DFT results

Crystal  Space group  System  Functional  Quadrupole coupling eQVzz/h of ¹⁴N [MHz]  Net spin on the atom (in its Voronoi cell) [electrons]
wurtzite AlN  P63mc  Zn on Al's site next to Zn on Al's site, charge +1, spin 3/2, about Cs symmetry, nucleus: N with 3 Al at 1.87 to 1.91 Å and 1 Zn at 1.98 Å, 3.26 Å from the atom with the most spin, mean of 2 alike  r²SCAN on HSE06 geometries  2.21  0.238